Simulation summary

Q: What does PET-MAD-S 1.6 (machine-learned potential) give for orthorhombic SrPb2Te3 (Immm, #71)?
A: The E_form is -1.0 eV per atom.

Q: What does PET-OMat-S (machine-learned potential) give for substitutional cadmium on the magnesium site (Cd_Mg) in tetragonal Mg2TaPt3 (P4/mmm, #123) (on 1 of 8 sublattice sites)?
A: The substitution energy E_sub is 0.9 eV.